CuInP2Se6 in P-31c, trigonal, two-dimensional (2D) nanosheet, 1 layer by PBE+D3 (remark: doubtful: it includes the strain energy of another functional's geometry) => formation enthalpy -0.2 eV/atom
Pt3Ni5Ge2Si2 in P3m1, trigonal by MACE-MPA-0 (machine-learned potential) => formation enthalpy -0.4 eV/atom
Th2SiGeO8 in I-4m2, tetragonal by MACE-MPA-0 (machine-learned potential) => formation enthalpy -3.3 eV/atom
TiSnS2Se2 in Pm, sheet, 1 layer by PBE+D3(BJ) => formation enthalpy -0.7 eV/atom
rock-salt BaO in Fm-3m by SevenNet-0 (machine-learned potential) => formation enthalpy -2.6 eV/atom [experiment: formation enthalpy = -553.5 kJ/mol]
Al2SnO5 in Cmcm, orthorhombic by MACE-MPA-0 (machine-learned potential) => formation enthalpy -2.6 eV/atom
In2BPSb2 in P3m1, trigonal by DFT-PBEsol (remark: doubtful: it includes the strain energy of another functional's geometry) => formation enthalpy 0.2 eV/atom
C40 MoSi2 by vdW-DF-C09 (remark: doubtful: it includes the strain energy of another functional's geometry) => formation enthalpy -0.5 eV/atom [experiment: MoSi2 (I4/mmm): formation enthalpy = -31.48 kcal/mol (298 K)]
Janus SnSSe by PBE+D3 (remark: doubtful: it includes the strain energy of another functional's geometry) => formation enthalpy -0.4 eV/atom
Ti3Nb3Al2C4 in P-3m1, trigonal by revTPSS (remark: doubtful: it includes the strain energy of another functional's geometry) => formation enthalpy -0.8 eV/atom
Ti4AuZn in C2/m, monoclinic by DFT-PBEsol => formation enthalpy -0.3 eV/atom
K3TaO8 in I-42m by MACE-MPA-0 (machine-learned potential) => formation enthalpy -1.6 eV/atom
ZrSnGeSiO8 in P-1, triclinic by DFT-PBEsol => formation enthalpy -2.3 eV/atom
Al5GaAs4Sb2 in Cm, monoclinic by DFT-PBE => formation enthalpy -0.4 eV/atom
Fe4Pt4NiPd3 in P1, triclinic by DFT-PBEsol (remark: doubtful: it includes the strain energy of another functional's geometry) => formation enthalpy -0.1 eV/atom
PtPdSi2 in Pmn21 by SevenNet-0 (machine-learned potential) => formation enthalpy -0.6 eV/atom